Computed values

At the AM05+SOC level, La$_{4}$Ce$_{2}$CoSn$_{2}$ (#38) (remark: doubtful: it includes the strain energy of another functional's geometry) shows a mixing energy relative to La$_{6}$CoSn$_{2}$ and Ce$_{6}$CoSn$_{2}$ in the P$\bar{6}$2m structure of 58.77 meV atom⁻¹.